Computed values

Au2Ba5O8 (I4/mmm), for T = 600 K | r2SCAN | frequency below which heat is carried (50%): 53 cm-1 | frequency below which heat is carried (90%): 355 cm-1
α-B3H8K | r2SCAN | static dielectric constant: 5.3
GeSe5Sn4 (I4), holes | r²SCAN + spin-orbit coupling (remark: The undoped crystal's own electrons and holes change the coefficient by 10 μV/K or more up to 10¹⁹ per cm³ at 600 K and up to 10²⁰ at 900 K, and the second set's often at heavier doping and lower temperature too. Those values hang on the gap, and on giving electrons and holes the same relaxation time. r2SCAN usually makes a gap too narrow. HSE06 gives these bands a gap of 0.34 eV) | highest power factor over relaxation time (300 K): 24 ×10¹⁰ W/(m K² s) | highest power factor over relaxation time (600 K): 68 ×10¹⁰ W/(m K² s) | highest power factor over relaxation time (900 K): 110 ×10¹⁰ W/(m K² s)
CdCrO4 (Cmcm), holes | r²SCAN + spin-orbit coupling | Seebeck coefficient at 600 K (doping 1e+18 per cm³): 680 μV/K | Seebeck coefficient at 600 K (doping 1e+19 per cm³): 482 μV/K | Seebeck coefficient at 600 K (doping 1e+20 per cm³): 293 μV/K | Seebeck coefficient at 600 K (doping 1e+21 per cm³): 152 μV/K
MgO6PdY2 (P2_1/c), holes | HSE06 + spin-orbit coupling | Seebeck coefficient at 600 K (doping 1e+18 per cm³): 770 μV/K | Seebeck coefficient at 600 K (doping 1e+19 per cm³): 571 μV/K | Seebeck coefficient at 600 K (doping 1e+20 per cm³): 375 μV/K | Seebeck coefficient at 600 K (doping 1e+21 per cm³): 188 μV/K
KGdGeS4 (P21) | r²SCAN+rVV10 and HSE06 (remark: signs depend on the cell's orientation) | piezoelectric stress coefficient (e34): -0.06 C/m² | piezoelectric stress coefficient (e36): 0.03 C/m²
Mn2HfTe4 (C2/m), at 600 K | r²SCAN+rVV10 | lattice thermal conductivity within one 100 nm grain (a): 0.56 W/(m K) | lattice thermal conductivity within one 100 nm grain (b): 0.91 W/(m K) | lattice thermal conductivity within one 100 nm grain (c): 0.51 W/(m K)
2H-WTe2 (P63/mmc) | r²SCAN+rVV10 | mean phonon frequency (W): 148 cm-1 | mean phonon frequency (Te): 144 cm-1